Simulation summary

* In1 O4 V1 [#216]: HSE calculated smallest direct gap 5.509 eV
* Ta2 V3 [#69]: r2SCAN-L energy of formation 0.05 eV/atom
* S2 Se2 Sn5 Te1 [#160]: PET-OMat-S (machine-learned potential) elastic constant C44 9.62 GPa, Poisson's ratio (Hill average) 0.363, longitudinal speed of sound in a polycrystal 2.845 km/s, transverse speed of sound in a polycrystal 1.319 km/s, elastic Debye temperature 146.0 K
* Cd1 Ga1 S1 Sb1 [#160]: r²SCAN calculated band gap 0.52 eV
* Al1 Ga1 In3 Sb5 [#160], under +1.5% shear between [0001] and [1-100]: PET-OMAD-S (machine-learned potential) lowest optical phonon at the zone centre (negative if imaginary) 27.09 cm⁻¹
* LaY5Mo2O12 [P1]: WC (remark: doubtful: it includes the strain energy of another functional's geometry) energy of formation -3.23 eV/atom
* Cd1 Hf1 O3 [#161]: r²SCAN volume 12.8 Å³/atom
* Sn5GeSiC3 [Cm]: r²SCAN volume 20.2 Å³/atom
* Al1 Co2 Ni1 Pt1 Si1 [#24], under biaxial strain of -1.5% in the (100) plane: r²SCAN volume 13.1 Å³/atom
* Hf2S3Se [Pm], -1.5% biaxial strain in the (100) plane: DFT-LDA volume 20.8 Å³/atom
* VGe2 [P6222]: GGA-PBEsol volume 14.2 Å³/atom
* Al2 Cs1 K1 Pb2 [#99]: r²SCAN volume 34.9 Å³/atom